Simulation summary

compound & space group & system & functional & remark & result \\
\hline
PbSnSTe & R3m & Ga substituting for Pb, 25% Ga & B3LYP & doubtful: the step to a band edge, which was taken from another method's bands, may not hold here & theoretical E_gap (HOMO-LUMO) 0.000 eV \\
Zr3Tl & Pm-3n & Bi substituting for Tl, 1 in 8 & PBEsol & - & lattice constant a 5.591 Å; average nearest-neighbor distance at the 12-coordinate dopant site 3.133 Å; per-atom volume change ΔV/V_0 0.342 % \\
CdO6Zn5 & No. 156 & - & HSE06 & - & theoretical largest gap near E_F 1.677 eV; theoretical E_gap (HOMO-LUMO) 1.677 eV \\
Li7O6Sb & No. 146 & neutral Li monovacancy (V_{Li}) (site 3 of 3), 28-atom supercell, elemental reference states & PBEsol & - & defect formation energy 3.94 eV \\
NbO6Pb2Ti & No. 123 & neutral H in an interstitial position (H_{i}), 30-atom supercell, elemental reference states & PBEsol & - & defect formation energy 1.14 eV \\
MoN2O2Ti(001) slab & No. 12 & d_slab = 6.3 Å & optB88-vdW & - & theoretical VBM–CBM gap 1.34 eV \\
HfS8Sn2Zr & No. 6 & - & r²SCAN+D3(BJ) & - & lattice constant a 8.642 Å; b lattice parameter 3.647 Å; c lattice constant 8.721 Å; calculated density 4.625 g/cc; ⟨d_NN⟩ 2.539 Å; conventional-cell β 94.06 deg \\
B2Mn & No. 191 & substitutional Ag impurity at the Mn site (Ag_{Mn}), site fraction 1/8 & PBE & - & density of states within about 0.4 eV of the Fermi energy 0.352 states/eV per atom; spin polarization near the Fermi level 21.07 %; total spin moment m_s of the cell 3.055 Bohr magnetons; maximum site-projected spin moment 2.279 Bohr magnetons \\
Al2Ga4N5P & No. 156 & - & r²SCAN+SOC & - & density of states within about 0.4 eV of the Fermi energy 0.039 states/eV per atom \\
Bi4S3Te3 & No. 12 & - & PET-MAD-S 1.6+D3(BJ) (machine-learned potential) & - & lowest zone-centre optic mode frequency (negative when imaginary) 36.92 cm-1 \\
Sn2Ge3 & Cm & - & PBEsol & - & formation energy from the elements 0.05 eV atom⁻¹ \\
GeSi9 & No. 160 & substitutional Al impurity at the Si site (Al_{Si}) (site 4 of 9), site fraction 1/36 & PBEsol & - & substitutional energy 0.95 eV \\
ClF7I3Sb & No. 1 & - & r²SCAN+D3(BJ)-ATM & - & formation energy from the elements -1.63 eV atom⁻¹ \\
AlAs4Ga5Sb2 & No. 1 & substitutional Cd impurity at the Ga site (Cd_{Ga}) (site 3 of 5), site fraction 1/10 & LDA & doubtful: it includes the strain energy of another functional's geometry & substitutional energy 0.99 eV \\
Cr3Si-type Nb3Sb & - & - & PBEsol & - & density of states within about 0.4 eV of the Fermi energy 0.735 states/eV per atom; VRH shear modulus G 89.26 GPa; Young's modulus (Voigt–Reuss–Hill average) 231.1 GPa; single-crystal elastic constant C11 335.9 GPa; single-crystal elastic constant C12 113.2 GPa; single-crystal elastic constant C44 76.95 GPa \\
SSe2TeZn4 & No. 25 & - & PBE & - & formation energy from the elements -0.65 eV atom⁻¹ \\